hybrid DFT (HSE06) predicts that rhombohedral Ba₄Ge₇Si in R3 has an alloy formation enthalpy from the P4332 parent compounds BaSi₂ and BaGe₂ of 2.062 meV per atom.
DFT (r2SCAN) predicts that rhombohedral Ba₄Ge₃Si₅ in R3 has an alloy formation enthalpy from the P4332 parent compounds BaSi₂ and BaGe₂ of 6.878 meV per atom.